Computed values

crystal; symmetry; system; theory; remark; result
Co2Ga8Mn (001) surface; Cmmm, #65; -; DFT-r2SCAN; -; surface energy 1.2 J/m2
P63mc MgTe (10-10)/Fd-3m Si (100) interface, coincidence cell 2; -; -; r²SCAN+rVV10; -; "work of separation 0.971 J/m²; shortest distance across 2.58 Å; interface dipole 0.0887 eV"
I-42d MgGeAs2 (110)/I-42d ZnGeAs2 (110) interface; -; -; r²SCAN+rVV10; -; "work of separation 1.62 J/m²; shortest distance across 2.42 Å; interface dipole -0.274 eV"
a-Mg0.7Zr0.3O1.3 deposited on GaN; -; -; dielectric-dependent PBE0; a learned potential made the glass; calculated insulator gap 5.96 eV
TiCuSiAs; P4/nmm; (001) surface; DFT-r2SCAN; -; surface energy 1.3 J/m2
Im-3m Na(110) on R-3c FeBO3(10-14); -; -; r²SCAN+rVV10; this method failed a lab check: work of separation; work of separation 1.53 J/m²
interface of InAs1−xPx (x = 0.6875) with In0.5Al0.5As0.3125P0.6875 (substrate: InP(001)); -; -; HSE06 + spin-orbit coupling; -; "electron barrier from the first layer into the second 0.587 eV; hole barrier from the first layer into the second 0.204 eV; calculated first layer's gap 1.02 eV; calculated second layer's gap 1.81 eV"
Fm-3m ErAs (100)/Ccce AuSn4 (010) interface; -; -; r²SCAN+rVV10; -; "work of separation 0.850 J/m²; shortest distance across 2.48 Å; contact potential -0.185 eV"
R-3m CsICl2 (01-12)/P63mc ZnO (10-10) heterojunction; -; -; r²SCAN+rVV10 with HSE06 band edges; -; "valence offset (film less substrate) 0.0229 eV; conduction offset (film less substrate) 0.707 eV"
Im-3m V (110)/P-3m1 ZrTe2 (0001) interface; -; -; r²SCAN+rVV10; -; "work of separation 1.74 J/m²; shortest distance across 2.64 Å; contact potential -0.103 eV"
Fd-3m LuIr2 (111)/P63/mmc WSe2 (0001) stack; -; -; r²SCAN+rVV10 with HSE06 band edges; this method failed a lab check: a barrier's change between two metals on one substrate; "electron barrier 0.576 eV; hole barrier 0.840 eV"
HfSe2 monolayer contacted by RhTe2; -; -; r²SCAN+rVV10; -; "unrelaxed work of separation 0.279 J/m²; spacing 3.40 Å; work function of the contact 5.20 eV; change of vacuum level on adding the sheet -0.107 eV"
P4/mmm TiAl (110)/Fm-3m BaO (100) stack; -; -; r²SCAN+rVV10 with HSE06 band edges; this method failed a lab check: a barrier's change between two metals on one substrate; "electron barrier 0.0258 eV; hole barrier 3.20 eV"
Fm-3m LuS (100)/Pa-3 FeS2 (100) interface; -; -; r²SCAN+rVV10; this method failed a lab check: work of separation; work of separation 1.86 J/m²
Pm-3m FeNi3 (100)/P3121 GeO2 (10-11) stack; -; -; r²SCAN+rVV10 with HSE06 band edges; this method failed a lab check: a barrier's change between two metals on one substrate; "electron barrier 1.18 eV; hole barrier 4.26 eV"
Ir3Mg/a-Al2O3 interface; -; -; r²SCAN with HSE06 band edges; "a learned potential made the glass; doubtful"; hole barrier 4.49 eV